Calculated properties

formula  system  method  remark  infrared intensity (per cell, summed over both in-plane directions) [km/mol]
α-cristobalite SiO2(101) with 4.9 single silanols per nm²  band of the Si-O stretch of OH bonded to Hf and Si (one mode per cell) at the reacting site before the step O-HfCl3* + H2S → O-HfCl2(SH)* + HCl (earlier: HfCl4 binds at O-H and loses Cl as HCl), 1.6 nm² cell  GGA-PBEsol  not checked against measurements; less sure, as it couples to atoms that were held; rough, from few k-points  280
(0001)-oriented β-Si<sub>3</sub>N<sub>4</sub> with 6.0 NH<sub>2</sub> and 6.0 NH surface species per nm²  band of the symmetric N-H stretch of weakly hydrogen-bonded NH2 bonded to Si (3 modes per cell) at the reacting site before the step N-H* + SiPh(OMe)3 → N-SiPh(OMe)2* + MeOH, 1.5 nm² cell  GGA-PBEsol  not checked against measurements; rough, from few k-points  760